Calculated properties

Calculations on the reaction O-H* + MoO2Cl2 → O-MoO2Cl* + HCl at a full inhibitor layer of aniline (bound by aniline + NH2* → C6H6N* + NH3; 3.8 per nm²) on aminated monoclinic HfO2(001), with 3.8 bridging NH2 and 3.8 bridging OH per nm² (1.06 nm² cell) with HSE06-D3(BJ)//r²SCAN+rVV10 (remark: not checked against measurements; other bonds change too; the slab has a lower form) yield an energy of the separated products relative to the separated reactants of 0.19 eV.